When ordered W0.1875Mo0.8125 (space group Amm2, No. 38) is calculated with phonons alone in r2SCAN, at 300 K, the mean free path of electrons at 300 K in r2SCAN is 11.8 nm.
When Zr2TaC3 (space group I4/mmm, No. 139) is calculated with phonons alone in r2SCAN, at 300 K, the mean free path of electrons at 300 K in r2SCAN is 7.7 nm.
We ran phonons alone in r2SCAN, at 300 K on ZrTa5C6 (space group C2/m, No. 12) and found that its mean free path of electrons at 300 K in r2SCAN is 4.2 nm.
When antiperovskite Sc3InN (space group Pm-3m, No. 221) is calculated with phonons alone in r2SCAN, at 300 K, the mean free path of electrons at 300 K in r2SCAN is 9.8 nm.
We ran phonons alone in r2SCAN, at 300 K on Ba2Ni5Si4 (space group C2/m) and found that its mean free path of electrons at 300 K in r2SCAN is 3.5 nm.
We ran phonons alone in r2SCAN, at 300 K on Hf2TiC3 (space group P-3m1) and found that its mean free path of electrons at 300 K in r2SCAN is 20.8 nm.
We ran phonons alone in r2SCAN, at 300 K on B2 HfRu (space group Pm-3m, No. 221) and found that its mean free path of electrons at 300 K in r2SCAN is 51.6 nm.
When CaIn2 (space group P63/mmc, No. 194) is calculated with phonons alone in r2SCAN, at 300 K, the mean free path of electrons at 300 K in r2SCAN is 29.5 nm.
When Ti2VC3 (space group Immm, No. 71) is calculated with phonons alone in r2SCAN, at 300 K, the mean free path of electrons at 300 K in r2SCAN is 4.6 nm.
We ran phonons alone in r2SCAN, at 300 K on Fe2P-type Pd2Ge and found that its mean free path of electrons at 300 K in r2SCAN is 10.8 nm.
When ZrAgZn (space group P63/mmc) is calculated with phonons alone in r2SCAN, at 300 K, the mean free path of electrons at 300 K in r2SCAN is 4.5 nm.
When alpha-MoSi2 is calculated with phonons alone in r2SCAN, at 300 K, the mean free path of electrons at 300 K in r2SCAN is 42.1 nm.
We ran phonons alone in r2SCAN, at 300 K on Tb3MgCd2 (space group Cmmm, No. 65) and found that its mean free path of electrons at 300 K in r2SCAN is 3.1 nm.
When PdZnIn (space group Cmcm, No. 63) is calculated with phonons alone in r2SCAN, at 300 K, the mean free path of electrons at 300 K in r2SCAN is 10.5 nm.
When Hf4InC2 (space group Cmcm, No. 63) is calculated with phonons alone in r2SCAN, at 300 K, the mean free path of electrons at 300 K in r2SCAN is 5.4 nm.
We ran phonons alone in r2SCAN, at 300 K on Pr4N3Br (space group P63/mmc) and found that its mean free path of electrons at 300 K in r2SCAN is 1.4 nm.
When hexagonal WC (space group P-6m2, No. 187) is calculated with phonons alone in r2SCAN, at 300 K, the mean free path of electrons at 300 K in r2SCAN is 25.0 nm.
We ran phonons alone in r2SCAN, at 300 K on Hf4CN3 (space group R-3m, No. 166) and found that its mean free path of electrons at 300 K in r2SCAN is 6.0 nm.
We ran phonons alone in r2SCAN, at 300 K on Cu4AuAl (space group C2/m, No. 12) and found that its mean free path of electrons at 300 K in r2SCAN is 17.9 nm.
We ran phonons alone in r2SCAN, at 300 K on MgCu4In (space group F-43m, No. 216) and found that its mean free path of electrons at 300 K in r2SCAN is 10.8 nm.
We ran phonons alone in r2SCAN, at 300 K on Y3ZrN4 (space group C2/m, No. 12) and found that its mean free path of electrons at 300 K in r2SCAN is 12.1 nm.
We ran phonons alone in r2SCAN, at 300 K on LiRuIn2 (space group Fm-3m, No. 225) and found that its mean free path of electrons at 300 K in r2SCAN is 9.5 nm.
When MoSi (space group P213, No. 198) is calculated with phonons alone in r2SCAN, at 300 K, the mean free path of electrons at 300 K in r2SCAN is 1.5 nm.
We ran phonons alone in r2SCAN, at 300 K on Th4SiAs3 (space group P2/c, No. 13) and found that its mean free path of electrons at 300 K in r2SCAN is 8.4 nm.
We ran phonons alone in r2SCAN, at 300 K on Hf2SnC MAX phase and found that its mean free path of electrons at 300 K in r2SCAN is 9.6 nm.
We ran phonons alone in r2SCAN, at 300 K on Ca3AgSn3 (space group Imm2, No. 44) and found that its mean free path of electrons at 300 K in r2SCAN is 4.8 nm.
We ran phonons alone in r2SCAN, at 300 K on TiTaSi (space group Fmmm, No. 69) and found that its mean free path of electrons at 300 K in r2SCAN is 5.2 nm.
When La7Ni16 (space group I-42m, No. 121) is calculated with phonons alone in r2SCAN, at 300 K, the mean free path of electrons at 300 K in r2SCAN is 2.4 nm.
When La2Pd3Al2 (space group Cmcm, No. 63) is calculated with phonons alone in r2SCAN, at 300 K, the mean free path of electrons at 300 K in r2SCAN is 4.7 nm.
When Ca2Cu3AlGe4 (space group P-4m2, No. 115) is calculated with phonons alone in r2SCAN, at 300 K, the mean free path of electrons at 300 K in r2SCAN is 14.2 nm.
We ran phonons alone in r2SCAN, at 300 K on Li6In3Sn (space group P21/m, No. 11) and found that its mean free path of electrons at 300 K in r2SCAN is 6.6 nm.
When NiIrSi (space group F-43m, No. 216) is calculated with phonons alone in r2SCAN, at 300 K, the mean free path of electrons at 300 K in r2SCAN is 21.2 nm.